{"formula": "2H-tin(IV) sulfide", "sg": "P3̄m1", "xc": "rev-vdW-DF2", "mean atomic volume [Å³/atom]": 23}
{"formula": "Cd2Zn4S2TeSe3", "sg": "C2", "xc": "DFT (PBEsol)", "remark": "doubtful", "average electronic part of the relative permittivity": 7.529, "isotropically averaged refractive index n(λ → ∞)": 2.744}
{"formula": "tetragonal ordered Sn₀.₂₅Si₀.₇₅", "sg": "P4̄m2", "case": "pressure: 2 GPa", "xc": "HSE12", "calculated energy band gap [eV]": 0.9}
{"formula": "Sc3VO4Cl4", "sg": "Fmm2", "xc": "MS1", "remark": "doubtful", "hole effective mass (harmonic mean over directions) [mₑ]": 7.961}